Simulation summary

- Ti4CuGaN2 (P-6m2): HSE06 (remark: doubtful: it includes the strain energy of another functional's geometry) heat of formation -1.13 eV/atom
- scandium indium oxide Sc<sub>4</sub>In<sub>2</sub>O (I4/mmm): r2SCAN+D3(BJ)-ATM heat of formation -1.29 eV/atom